{"compound": "BaCa2O3", "space_group": "Immm, no. 71", "method": "DFT (PBEsol)", "average volume per atom [Å3/atom]": 16.6}
{"compound": "B11 TiAg", "space_group": "P4/nmm, no. 129", "system": "strained +1.2% in shear between [100] and [001]", "method": "revTPSS", "density of states N(E) averaged over approximately E_F ± 0.2 eV [states/eV per atom]": 0.444, "mean magnitude of the group velocity on the Fermi surface [10⁵ m/s]": 4.068, "energy difference ΔE with respect to the unstrained lattice [meV/atom]": 0.557, "shearing stress [GPa]": 0.905}
{"compound": "Rh2MgIn", "space_group": "P4/mmm, no. 123", "method": "DFT (PBEsol)", "Debye temperature Θ_D from the average sound velocity [K]": 388.7}
{"compound": "In2SnSTe2", "space_group": "P3m1, no. 156", "method": "HISS", "remark": "without LO-TO splitting", "ω_max(Γ) [cm-1]": 192}